{"formula": "clean Si₀.₅Ge₀.₅(100)-p(2×2) with buckled dimers", "case": "C atom (in C8H13Pt; bonded to H and 2 C; C-C 1.37 to 1.45 Å) of reacted Pt(MeCp)Me3 (split into C8H13Pt (on Ge and Si) and CH3 (on Si)), 0.82 nm⁻² coverage", "xc": "HSE06 ΔSCF on r2SCAN+rVV10 geometries", "remark": "its lab check passed, but had no case like this; one random arrangement of the alloy; other products may be lower; less sure, as electrons probably drifted into a level that the hole pulls down", "BE(C 1s) relative to E_vac of the surface prior to adsorption (single-line experimental calibration) [eV]": 289.37}
{"formula": "clean Ge(100)-p(2×2) with buckled dimers", "case": "C atom (in CH3; bonded to 3 H, and to Ge of the surface) of reacted Pt(MeCp)Me3 (split into C8H13Pt (on Ge) and CH3 (on Ge)), 0.78 nm⁻² coverage", "xc": "HSE06 ΔSCF on r2SCAN+rVV10 geometries", "remark": "its lab check passed, but had no case like this; other products may be lower", "BE(C 1s) relative to E_vac of the surface prior to adsorption (single-line experimental calibration) [eV]": 288.39}